- Pt0.952Mo0.048S2 [P-3m1], random alloy: r2SCAN+rVV10 mean sizes of spin moments in atomic spheres (Mo) 1.25 μB
- Ni₀.₂₅Zn₀.₇₅CO₃ [R-3c, no. 167], disordered solid solution: r2SCAN+U mean sizes of spin moments in atomic spheres (Ni) 1.73 μB
- LaV₀.₈₇₅Y₀.₁₂₅O₃ [P2₁/c, no. 14], disordered solid solution: r2SCAN+U mean sizes of spin moments in atomic spheres (V) 1.48 μB
- Fe1.5Ni0.5MnAl [I4/mmm], random alloy: r2SCAN mean sizes of spin moments in atomic spheres (Fe) 2.63 μB, mean sizes of spin moments in atomic spheres (Ni) 0.60 μB, mean sizes of spin moments in atomic spheres (Mn) 3.36 μB, mean sizes of spin moments in atomic spheres (Al) 0.11 μB
- Ta0.75Cr0.25 [Im-3m], random alloy: r2SCAN mean sizes of spin moments in atomic spheres (Cr) 1.89 μB, mean sizes of spin moments in atomic spheres (Ta) 0.08 μB
- Lu1.5Gd0.5O3 [Ia-3], random alloy: r2SCAN mean sizes of spin moments in atomic spheres (Gd) 6.84 μB
- BaMo₀.₇₅Nb₀.₂₅O₃ [P4/mmm, no. 123], disordered solid solution: r2SCAN+U mean sizes of spin moments in atomic spheres (Mo) 1.20 μB
- Hf₀.₉₃₈V₀.₀₆₂O₂ [P2₁/c, no. 14], disordered solid solution: r2SCAN mean sizes of spin moments in atomic spheres (V) 0.81 μB
- Gd0.75Sc0.25AlO3 [Pnma], random alloy: r2SCAN mean sizes of spin moments in atomic spheres (Gd) 6.85 μB
- Sr3Fe3Nb0.4Sb0.6Si2O14 [P321], random alloy: r2SCAN+U mean sizes of spin moments in atomic spheres (Fe) 3.82 μB, mean sizes of spin moments in atomic spheres (O) 0.10 μB
- Lu0.625Gd0.375TaO4 [P2/c], random alloy: r2SCAN mean sizes of spin moments in atomic spheres (Gd) 6.86 μB
- Sc₀.₂₅Mn₀.₇₅B₂ [P6/mmm, no. 191], disordered solid solution: r2SCAN mean sizes of spin moments in atomic spheres (Mn) 3.05 μB
- Lu₁.₂₅Gd₀.₇₅O₃ [Ia-3, no. 206], disordered solid solution: r2SCAN mean sizes of spin moments in atomic spheres (Gd) 6.84 μB
- V0.75Sn0.25O2 [Pmma], random alloy: r2SCAN+U (remark: The cell didn't keep the structure that is given, since the atoms of one kind of site moved 0.18 Å together, so its values are those of a distorted form) mean sizes of spin moments in atomic spheres (V) 0.83 μB
- CaV0.5Zr0.5O3 [Pnma], random alloy: r2SCAN+U mean sizes of spin moments in atomic spheres (V) 0.77 μB
- Sr₂Ru₀.₄₆₇Rh₀.₅₃₃O₄ [I4/mmm, no. 139], disordered solid solution: r2SCAN mean sizes of spin moments in atomic spheres (Rh) 0.26 μB, mean sizes of spin moments in atomic spheres (Ru) 1.36 μB, mean sizes of spin moments in atomic spheres (O) 0.09 μB
- Si2.875Fe0.125N4 [P63/m], random alloy: r2SCAN mean sizes of spin moments in atomic spheres (Fe) 2.92 μB
- Ni₂Si₀.₇₅Ge₀.₂₅O₄ [Fd-3m, no. 227], disordered solid solution: r2SCAN+U mean sizes of spin moments in atomic spheres (Ni) 1.70 μB, mean sizes of spin moments in atomic spheres (O) 0.07 μB
- Co₀.₄₉₂Pt₀.₅₀₈ [Fm-3m, no. 225], disordered solid solution: r2SCAN mean sizes of spin moments in atomic spheres (Pt) 0.34 μB, mean sizes of spin moments in atomic spheres (Co) 2.14 μB
- V₃Si₀.₇₅Ga₀.₂₅ [Pm-3n, no. 223], disordered solid solution: r2SCAN mean sizes of spin moments in atomic spheres (V) 0.36 μB
- Ni₁.₅Co₁.₅B [Pnma, no. 62], disordered solid solution: r2SCAN mean sizes of spin moments in atomic spheres (Ni) 0.22 μB, mean sizes of spin moments in atomic spheres (Co) 1.55 μB, mean sizes of spin moments in atomic spheres (B) 0.06 μB
- Sn0.762Cr0.238Se2 [P-3m1], random alloy: r2SCAN+rVV10 mean sizes of spin moments in atomic spheres (Cr) 2.83 μB, mean sizes of spin moments in atomic spheres (Se) 0.06 μB
- Hf₀.₇₆₂W₀.₂₃₈Se₂ [P-3m1, no. 164], disordered solid solution: r2SCAN+rVV10 mean sizes of spin moments in atomic spheres (W) 0.24 μB
- Co21Ga0.5Ti1.5B6 [Fm-3m], random alloy: r2SCAN mean sizes of spin moments in atomic spheres (Co) 1.38 μB, mean sizes of spin moments in atomic spheres (Ti) 0.40 μB, mean sizes of spin moments in atomic spheres (B) 0.09 μB